First-principles data

In-Ga-Zn oxide (amorphous, 4:1:1 metal atomic ratio), In atom (bonded to 6 O; 3.10 Å from the defect) at an O vacancy holding two H (charge +2; as one H on metal and a hydroxyl; the missing O was bonded to 3 In; nearest metals In at 2.1 Å, In at 2.1 Å, In at 2.2 Å, In at 3.0 Å and In at 3.5 Å); r²SCAN (remark: such values missed their lab check, which had only other elements; a learned potential made the glass; the structure isn't a minimum in HSE06); C_Q(¹¹⁵In): 113 MHz; quadrupolar asymmetry parameter ηQ: 0.58
non-crystalline In-Ga oxide of metal composition In:Ga = 3:1, In atom (bonded to 6 O at 2.10 to 2.27 Å), quenched, defect-free, sample ID 6; HSE06 on r2SCAN geometries (remark: such values missed their lab check, which had only other elements; a learned potential made the glass); C_Q(¹¹⁵In): 200 MHz
amorphous In-Zn oxide (In:Zn = 5:1), In atom (bonded to 6 O; 3.82 Å from the defect) (the lower in coupling of 2 such) at an O vacancy (charge 0; the missing O was bonded to 3 In; nearest metals In at 2.3 Å, In at 2.3 Å, In at 2.4 Å, In at 2.8 Å and In at 3.2 Å); r²SCAN (remark: such values missed their lab check, which had only other elements; a learned potential made the glass); C_Q(¹¹⁵In): -277 MHz; quadrupolar asymmetry parameter ηQ: 0.69
In-Ga-Zn oxide (amorphous, 2:3:1 metal atomic ratio), In atom (bonded to 5 O; 1.96 Å from the defect) at an O vacancy (charge +2; the missing O was bonded to 4 In; nearest metals In at 2.0 Å, In at 2.3 Å, In at 2.3 Å, In at 2.4 Å and Ga at 3.8 Å); HSE06 on r2SCAN geometries (remark: such values missed their lab check, which had only other elements; a learned potential made the glass; includes a lasting rearrangement of the glass; the sign means little, as η is near 1); C_Q(¹¹⁵In): 153 MHz
In2O3 in the amorphous phase, In atom (bonded to 5 O; 3.98 Å from the defect) at an O vacancy with one H 2.8 Å away (charge -1; as H on metal; the missing O was bonded to 4 In; the metals nearest to the vacant site are In at 1.8 Å, In at 2.1 Å, In at 2.1 Å, In at 2.6 Å and In at 3.7 Å); r²SCAN (remark: such values missed their lab check, which had only other elements; a learned potential made the glass; it may ionize in a larger cell; metals trap two of the electrons, and in HSE06 such forms are almost never as stable as charge +1); C_Q(¹¹⁵In): 128 MHz; quadrupolar asymmetry parameter ηQ: 0.86
amorphous In-Ga oxide (In:Ga = 1:2), In atom (bonded to 6 O; 3.43 Å from the defect) at interstitial H (charge -1; as a hydroxyl; nearest metals Ga at 2.5 Å, In at 2.7 Å, Ga at 2.8 Å, Ga at 3.0 Å and In at 3.1 Å); LAK on r2SCAN geometries (remark: such values missed their lab check, which had only other elements; a learned potential made the glass; metals trap two of the electrons, and in HSE06 such forms are almost never as stable as charge +1); C_Q(¹¹⁵In): 288 MHz
non-crystalline In-Zn oxide of metal composition In:Zn = 2:1, In atom (bonded to 5 O; 3.51 Å from the defect) at interstitial H (charge -1; as a hydroxyl; nearest metals Zn at 2.1 Å, Zn at 2.4 Å, In at 2.7 Å, In at 2.8 Å and In at 2.9 Å); HSE06 on r2SCAN geometries (remark: such values missed their lab check, which had only other elements; a learned potential made the glass; it may ionize in a larger cell; metals trap two of the electrons, and in HSE06 such forms are almost never as stable as charge +1); C_Q(¹¹⁵In): 221 MHz
In-Ga-Zn oxide (amorphous, 5:1:3 metal atomic ratio), In atom (bonded to 5 O; 2.70 Å from the defect) at an O vacancy holding two H (charge +2; as one H on metal and a hydroxyl; the missing O was bonded to 2 In and 2 Zn; nearest metals In at 1.9 Å, Zn at 2.1 Å, Zn at 2.2 Å, In at 2.6 Å and Zn at 3.7 Å); HSE06 on r2SCAN geometries (remark: such values missed their lab check, which had only other elements; a learned potential made the glass); C_Q(¹¹⁵In): 266 MHz
non-crystalline In-Ga oxide of metal composition In:Ga = 2:1, In atom (bonded to 5 O; 3.76 Å from the defect) at interstitial H (charge -1; as H on metal; nearest metals In at 1.8 Å, Ga at 2.5 Å, Ga at 2.8 Å, Ga at 2.9 Å and Ga at 3.0 Å); r²SCAN (remark: such values missed their lab check, which had only other elements; a learned potential made the glass; usually not the lowest form at this charge; includes a lasting rearrangement of the glass); C_Q(¹¹⁵In): 186 MHz; quadrupolar asymmetry parameter ηQ: 0.32
In-Ga-Zn oxide (amorphous, 1:4:1 metal atomic ratio), In atom (bonded to 5 O; to 6 O without the defect; 2.60 Å from the defect) at an O vacancy (charge +2; the missing O was bonded to 1 In, 1 Ga and 1 Zn; nearest metals Ga at 2.4 Å, Zn at 2.6 Å, In at 2.6 Å, Ga at 2.8 Å and Ga at 2.9 Å); LAK on r2SCAN geometries (remark: such values missed their lab check, which had only other elements; a learned potential made the glass; the sign means little, as η is near 1); C_Q(¹¹⁵In): -190 MHz
In-Ga-Zn oxide (amorphous, 1:2:1 metal atomic ratio), In atom (bonded to 7 O at 2.17 to 2.59 Å), quenched, defect-free, sample ID 7; HSE06 on r2SCAN geometries (remark: such values missed their lab check, which had only other elements; a learned potential made the glass); C_Q(¹¹⁵In): 158 MHz
In-Ga-Zn oxide (amorphous, 3:1:2 metal atomic ratio), In atom (bonded to 6 O; 2.81 Å from the defect) at interstitial H (charge -1; as H on metal; nearest metals Zn at 1.7 Å, In at 1.9 Å, In at 2.2 Å, In at 2.8 Å and In at 3.2 Å); r²SCAN (remark: such values missed their lab check, which had only other elements; a learned potential made the glass; usually not the lowest form at this charge); C_Q(¹¹⁵In): -143 MHz; quadrupolar asymmetry parameter ηQ: 0.44
amorphous In-Ga oxide (In:Ga = 1:5), In atom (with a share of the trapped electrons; neighbours O at 2.09, 2.11, 2.25 and 2.33 Å; nearest metal Ga at 2.63 Å; 2.56 Å from the defect) at interstitial H (charge -1; as a hydroxyl; nearest metals Ga at 2.4 Å, In at 2.6 Å, Ga at 2.6 Å, Ga at 2.9 Å and In at 3.2 Å); r²SCAN (remark: such values missed their lab check, which had only other elements; a learned potential made the glass; metals trap two of the electrons, and in HSE06 such forms are almost never as stable as charge +1; includes a lasting rearrangement of the glass); C_Q(¹¹⁵In): 441 MHz; quadrupolar asymmetry parameter ηQ: 0.17
In-Ga-Zn oxide (amorphous, 10:1:1 metal atomic ratio), In atom (with a share of the trapped electrons; neighbours O at 2.05, 2.23, 2.28, 2.41 and 2.53 Å; nearest metal In at 2.75 Å; 2.81 Å from the defect) at an O vacancy holding one H (charge -1; as H on metal; the missing O was bonded to 4 In; nearest metals In at 2.0 Å, In at 2.4 Å, Zn at 2.6 Å, In at 2.8 Å and In at 2.8 Å); r²SCAN (remark: such values missed their lab check, which had only other elements; a learned potential made the glass; it may ionize in a larger cell; metals trap two of the electrons, and in HSE06 such forms are almost never as stable as charge +1; includes a lasting rearrangement of the glass); C_Q(¹¹⁵In): -423 MHz; quadrupolar asymmetry parameter ηQ: 0.22
amorphous In-Zn oxide (In:Zn = 1:3), In atom (bonded to 6 O; 3.77 Å from the defect) at an O vacancy with one H 3.7 Å away (charge -1; as H on metal; the missing O was bonded to 4 Zn; the metals nearest to the vacant site are Zn at 1.3 Å, Zn at 1.7 Å, Zn at 1.7 Å, Zn at 2.8 Å and In at 3.3 Å); r²SCAN (remark: such values missed their lab check, which had only other elements; a learned potential made the glass; it may ionize in a larger cell; metals trap two of the electrons, and in HSE06 such forms are almost never as stable as charge +1; includes a lasting rearrangement of the glass); C_Q(¹¹⁵In): -125 MHz; quadrupolar asymmetry parameter ηQ: 0.68
a-InGaZnO4 (cooling rate 3 K/ps), In atom (bonded to 6 O; 3.61 Å from the defect) at an O vacancy holding two H (charge 0; as two H on metals; the missing O was bonded to 2 In and 2 Zn; nearest metals In at 2.0 Å, Zn at 2.0 Å, Zn at 2.2 Å, In at 2.7 Å and Ga at 3.3 Å); r²SCAN (remark: such values missed their lab check, which had only other elements; a learned potential made the glass); C_Q(¹¹⁵In): -85 MHz; quadrupolar asymmetry parameter ηQ: 0.83
amorphous In-Ga-Zn oxide (In:Ga:Zn = 1:1:4), In atom (bonded to 5 O; to 6 O without the defect; 3.41 Å from the defect) at interstitial H (charge -1; as a hydroxyl; nearest metals Zn at 2.4 Å, Ga at 2.6 Å, Zn at 2.6 Å, Ga at 2.7 Å and Zn at 2.8 Å); r²SCAN (remark: such values missed their lab check, which had only other elements; a learned potential made the glass; the structure isn't a minimum in HSE06; it may ionize in a larger cell; metals trap two of the electrons, and in HSE06 such forms are almost never as stable as charge +1; includes a lasting rearrangement of the glass; the sign means little, as η is near 1); C_Q(¹¹⁵In): 256 MHz; quadrupolar asymmetry parameter ηQ: 0.91
In-Ga-Zn oxide (amorphous, 3:2:1 metal atomic ratio), In atom (with a share of the trapped electrons; neighbours O at 2.17, 2.18, 2.18 and 2.33 Å; nearest metal Ga at 2.68 Å; 1.81 Å from the defect) at an O vacancy (charge 0; the missing O was bonded to 1 In, 2 Ga and 1 Zn; nearest metals Ga at 1.8 Å, In at 1.8 Å, Zn at 2.5 Å, Ga at 2.5 Å and Ga at 3.5 Å); r²SCAN (remark: such values missed their lab check, which had only other elements; a learned potential made the glass); C_Q(¹¹⁵In): -216 MHz; quadrupolar asymmetry parameter ηQ: 0.33
non-crystalline In-Ga oxide of metal composition In:Ga = 1:1, In atom (bonded to 5 O at 2.07 to 2.21 Å), quenched, defect-free, sample ID 7; HSE06 on r2SCAN geometries (remark: such values missed their lab check, which had only other elements; a learned potential made the glass); C_Q(¹¹⁵In): 187 MHz
amorphous In-Ga-Zn oxide (In:Ga:Zn = 2:1:2), In atom (bonded to 6 O at 2.04 to 2.33 Å), defect-free, quenched sample 5; r²SCAN (remark: such values missed their lab check, which had only other elements; a learned potential made the glass); C_Q(¹¹⁵In): 170 MHz; quadrupolar asymmetry parameter ηQ: 0.43
In-Ga-Zn oxide (amorphous, 3:1:1 metal atomic ratio), In atom (bonded to 6 O; 3.57 Å from the defect) at an O vacancy holding one H (charge +1; as H on metal; the missing O was bonded to 1 In and 2 Ga; nearest metals Ga at 1.9 Å, Ga at 2.2 Å, In at 2.8 Å, In at 3.4 Å and In at 3.5 Å); r²SCAN (remark: such values missed their lab check, which had only other elements; a learned potential made the glass); C_Q(¹¹⁵In): 183 MHz; quadrupolar asymmetry parameter ηQ: 0.50
amorphous In-Ga-Zn oxide (In:Ga:Zn = 2:1:3), In atom (neighbours O at 2.08, 2.10, 2.15, 2.23, 2.25 and 2.43 Å; nearest metal Zn at 2.83 Å; 2.58 Å from the defect) at interstitial H (charge +1; as a hydroxyl; nearest metals In at 2.6 Å, Ga at 2.6 Å, In at 2.7 Å, In at 3.1 Å and In at 3.2 Å); r²SCAN (remark: such values missed their lab check, which had only other elements; a learned potential made the glass; includes a lasting rearrangement of the glass); C_Q(¹¹⁵In): 253 MHz; quadrupolar asymmetry parameter ηQ: 0.59
In-Ga-Zn oxide (amorphous, 5:1:6 metal atomic ratio), In atom (bonded to 5 O; to 4 O without the defect; 2.59 Å from the defect) at interstitial H (charge +1; as a hydroxyl; nearest metals Zn at 2.4 Å, Zn at 2.4 Å, In at 2.6 Å, Ga at 2.7 Å and In at 2.9 Å); HSE06 on r2SCAN geometries (remark: such values missed their lab check, which had only other elements; a learned potential made the glass); C_Q(¹¹⁵In): 304 MHz
non-crystalline In-Zn oxide of metal composition In:Zn = 1:2, In atom (bonded to 5 O; 3.84 Å from the defect) at two interstitial H from a split H2 (charge 0; as one H on metal and a hydroxyl; the metals nearest to either H are Zn at 1.6 Å, Zn at 2.4 Å, Zn at 2.4 Å, Zn at 2.5 Å and In at 2.6 Å); LAK on r2SCAN geometries (remark: such values missed their lab check, which had only other elements; a learned potential made the glass); C_Q(¹¹⁵In): 226 MHz